First-principles data

formula	symmetry	case	method	remark	hole mass (harmonic mean over directions) [m_e]
Pb2BiTaO6	R-3	+2% axial strain along [11-20] at fixed cross-section	DFT (PBE)	doubtful	0.512